DFT (PBEsol) predicts that MgHfN2 in No. 141 has a cell volume per atom of 11.0 Å3/atom.

PET-OMat-S (machine-learned potential) gives HfFe2Sn in No. 225 a cell volume per atom of 14.8 Å3/atom.

hybrid DFT (HSE06) predicts that K2TiRuC6 in No. 225 has a lowest zone-center optical phonon frequency (negative if imaginary) of -226.6 1/cm.

hybrid DFT (HSE06) predicts that BaPb2Te3 in Immm has a max. Γ phonon freq. (computed cell) of 135.7 1/cm.

r2SCAN+D3(BJ)-ATM predicts that Ca2PtGaO6 in No. 148 has a cell volume per atom of 11.2 Å3/atom.

DFT (r2SCAN) gives La2Rh2Ag in No. 10 a unit-cell edge length a of 4.026 angstrom, a b lattice parameter of 3.881 angstrom, a unit cell dimension c of 7.839 angstrom, a calculated density of 8.293 g/cm^3, an average nearest-neighbor distance ⟨d_NN⟩ of 2.788 angstrom and an angle between the a and c axes of the conventional cell of 104.8 °.

r2SCAN+rVV10 predicts that ordered ZnS0.5Se0.5 in No. 122 has a formation energy per atom of -0.92 eV per atom.

rMS-RPBEl predicts that LiTiNO in No. 187 has a calculated VBM–CBM gap of 0.84 eV.

hybrid DFT (HSE06) gives Cd3SnTe4 in No. 121 (remark: doubtful) an effective mass of electrons of 0.26 mₑ.

DFT (r2SCAN) predicts that AgSO4 in P-1 (-3% biaxial strain in the (010) plane) has an average DOS within approximately ±0.4 eV of the Fermi level of 0.319 states/eV per atom, a strain energy of 3.444 meV per atom and a direction-averaged in-plane stress σ_ip (positive for tension) of -1.420 GPa.

DFT-LDA gives Pb3Si5 in No. 121 a lowest zone-center optical phonon frequency (negative if imaginary) of 47.79 1/cm.

hybrid DFT (HSE06) gives CdSc2Se4 in No. 111 a calculated smallest direct gap of 2.895 eV.

HISS predicts that CuAgGa4As2Te4 in No. 21 has an effective mass of electrons of 0.09 mₑ.

DFT (PBEsol) predicts that ScAgTe2 in No. 113 has an incompressibility of 54 GPa.

DFT (r2SCAN) predicts that Hf5W in P4/mmm has a formation energy per atom of 0.14 eV per atom.

DFT (r2SCAN) predicts that FeRu3Cu2Al6 in No. 107 has a cell volume per atom of 12.9 Å3/atom.

DFT (r2SCAN) gives Ti5Sn in Cmmm a cell volume per atom of 17.8 Å3/atom.

DFT (r2SCAN) gives SrPbF6 in Fm-3m a calculated density of 3.789 g/cm^3, an average nearest-neighbor distance ⟨d_NN⟩ of 2.111 angstrom, a unit-cell edge length a of 8.949 angstrom and a mean Pb-site bond distance (CN = 6) of 2.069 angstrom.

DFT (r2SCAN) gives Pt2Te in P63/mmc (+4.5% uniaxial strain along [1-100], other dimensions held) an average DOS within approximately ±0.2 eV of the Fermi level of 0.504 states/eV per atom, a strain energy of 24.28 meV per atom and a uniaxial tensile stress (negative in compression) of 8.514 GPa.

DFT (r2SCAN) predicts that BaHBrCl in No. 6 has a max. Γ phonon freq. (computed cell) of 4384 1/cm and a BaHBr2–BaHCl2 mixing energy (P2/m endmembers as reference) of 11.70 meV per atom.

PET-OMAD-S (machine-learned potential) predicts that CSi5 in No. 156 has a formation energy per atom of 0.24 eV per atom.

DFT (PBEsol) gives Ca2NBr in R-3m a calculated VBM–CBM gap of 2.31 eV.

HSE12 predicts that InGa5Sb3As3 in No. 156 has a calculated VBM–CBM gap of 0.33 eV.

DFT (r2SCAN) gives ordered BeS0.2Te0.8 in No. 44 a calculated smallest direct gap of 2.008 eV.